Simulation summary

HSE06 gives the (11-20) face of ZnKSb in P6<sub>3</sub>/mmc, No. 194 (thickness t = 4.5 Å) a mean distance to the nearest neighbour of 2.796 Å, a distance between the film's outermost nuclei of 2.934 Å and a shortest distance between two atoms of 2.510 Å. HSE06 predicts that the (010) face of Cd<sub>3</sub>STe<sub>2</sub> in Imm2, No. 44 (thickness t = 13.3 Å) has a mean distance to the nearest neighbour of 2.633 Å, a distance between the film's outermost nuclei of 11.61 Å and a shortest distance between two atoms of 2.507 Å. r2SCAN predicts that the (001) face of PdCaAs<sub>2</sub> in Cmcm, No. 63 (thickness t = 6.9 Å) has a mean distance to the nearest neighbour of 2.606 Å, a distance between the film's outermost nuclei of 5.013 Å and a shortest distance between two atoms of 2.403 Å. PBEsol predicts that the (101) surface of MnCo5 in P4/mmm (7.1 Å film) (remark: doubtful) has a mean distance to the nearest neighbour of 2.368 Å, a distance between the film's outermost nuclei of 6.165 Å and a shortest distance between two atoms of 2.319 Å. r2SCAN predicts that the (110) face of CoV<sub>8</sub> in I4/mmm, No. 139 (thickness t = 6.2 Å) has a mean distance to the nearest neighbour of 2.488 Å, a distance between the film's outermost nuclei of 4.016 Å and a shortest distance between two atoms of 2.481 Å. r2SCAN predicts that the (11-20) face of GaMg in P-6m2, No. 187 (thickness t = 4.7 Å) has a mean distance to the nearest neighbour of 2.779 Å, a distance between the film's outermost nuclei of 3.175 Å and a shortest distance between two atoms of 2.757 Å. PBEsol gives a (10-10)-oriented film of AlCo<sub>3</sub>Sc<sub>2</sub> (about 9 Å thick, orientation given in the ordered crystal's axes, with iron in place of the outermost cobalt) a mean distance to the nearest neighbour of 2.429 Å, a height between the outermost atoms of 7.306 Å and a distance from a replaced site to the nearest atom of the rest of the film of 2.340 Å. r2SCAN predicts that the (110) face of RhMg<sub>2</sub> in I4/mmm, No. 139 (thickness t = 6.7 Å) has a mean distance to the nearest neighbour of 2.631 Å, a distance between the film's outermost nuclei of 4.565 Å and a shortest distance between two atoms of 2.569 Å. r2SCAN predicts that the (10-10) surface of BaSr2Ag6 in P6/mmm (14.2 Å film) has a mean distance to the nearest neighbour of 2.973 Å, a distance between the film's outermost nuclei of 12.05 Å and a shortest distance between two atoms of 2.738 Å. r2SCAN predicts that the (11-20) face of AlAu<sub>2</sub>Ca in R-3m, No. 166 (thickness t = 6.7 Å) has a mean distance to the nearest neighbour of 2.669 Å, a distance between the film's outermost nuclei of 5.133 Å and a shortest distance between two atoms of 2.548 Å. r2SCAN gives the (101) face of Sn<sub>3</sub>La<sub>6</sub>O<sub>2</sub> in I4/mmm, No. 139 (thickness t = 9.5 Å) a mean distance to the nearest neighbour of 2.692 Å, a distance between the film's outermost nuclei of 8.806 Å and a shortest distance between two atoms of 2.369 Å. r2SCAN gives the (100) surface of SrZnIn2Sn in I4mm (7.1 Å film) a mean distance to the nearest neighbour of 2.894 Å, a distance between the film's outermost nuclei of 5.177 Å and a shortest distance between two atoms of 2.658 Å. rVV10 predicts that a sheet of MgGeF4 in P1 (1 layer) has a mean distance to the nearest neighbour of 1.914 Å, a height between the outermost atoms of 4.816 Å, a lattice constant a of 4.825 Å and a lattice constant b of 5.665 Å. PBEsol predicts that the (10-10) face of Ni<sub>8</sub>Co<sub>3</sub>Fe in P-31m, No. 162 (thickness t = 7.4 Å) has a mean distance to the nearest neighbour of 2.375 Å, a distance between the film's outermost nuclei of 6.009 Å and a shortest distance between two atoms of 2.333 Å. r2SCAN gives the (100) face of Sc<sub>3</sub>SiN in P4/mbm, No. 127 (thickness t = 9.1 Å) a mean distance to the nearest neighbour of 2.269 Å, a distance between the film's outermost nuclei of 8.371 Å and a shortest distance between two atoms of 2.031 Å. r2SCAN predicts that the (110) surface of LaAuSn in F-43m (7.3 Å film) has a mean distance to the nearest neighbour of 2.905 Å, a distance between the film's outermost nuclei of 5.697 Å and a shortest distance between two atoms of 2.757 Å.